Computed values

Within N12, Cr3CoSn2 (space group P4mm) is found to have a magnetization M of 0.64 Bohr magnetons per atom.

MnPt5Fe2 (space group I4/mmm) was studied in BLYP (remark: not the ground state), where its magnetization M equals 1.44 Bohr magnetons per atom.

Mn3BeS4 (space group No. 8) was studied in r²SCAN, where its magnetization M equals 0.00 Bohr magnetons per atom.

Co3Mo (space group No. 221) was studied in r²SCAN, where its magnetization M equals 0.30 Bohr magnetons per atom.

Al2AgCuCo4 (space group No. 65) (+1.5% (001) biaxial strain) was studied in mBEEF, where its magnetization M equals 0.75 Bohr magnetons per atom.

1T-VSe2 ([0001] axis strained uniaxially by -2%) was studied in HSE12s, where its magnetization M equals 0.47 Bohr magnetons per atom.

Within r²SCAN, Ti3Te4 (space group No. 166) is found to have a magnetization M of 0.56 Bohr magnetons per atom.

Mn2Sr2OTe2F2 (space group No. 139) ([110] axis strained uniaxially by -1%) was studied in LDA+U, where its magnetization M equals 0.00 Bohr magnetons per atom.

AlB2-type MnB2 (space group P6/mmm) (+2.25% shear strain between [0001] and [11-20]) was studied in HSE06, where its magnetization M equals 0.00 Bohr magnetons per atom. Experiment gives unstrained MnB2 (AlB2 type, P6/mmm) a saturation moment per atom of 0.0833 μB (bulk magnetic measurements).

Within HSE06, VRb2F4 (space group No. 139) is found to have a magnetization M of 0.00 Bohr magnetons per atom.

CmPd2 (space group No. 227) was studied in r²SCAN (remark: not the ground state), where its magnetization M equals 2.38 Bohr magnetons per atom.

Within LDA, Al2GaFe3 (space group No. 123) (-2.4% (001) biaxial strain) is found to have a magnetization M of 0.00 Bohr magnetons per atom.

Rh3Cr (space group No. 221) was studied in HSE06 (remark: doubtful), where its magnetization M equals 0.49 Bohr magnetons per atom.

Eu4SeTe3 (space group No. 166) was studied in HISS, where its magnetization M equals 3.50 Bohr magnetons per atom.

Fe8Sb3As (space group No. 107) was studied in HSE06, where its magnetization M equals 2.00 Bohr magnetons per atom.

Cu2Rb3CsO4 (space group No. 38) was studied in PBEsol, where its magnetization M equals 0.20 Bohr magnetons per atom.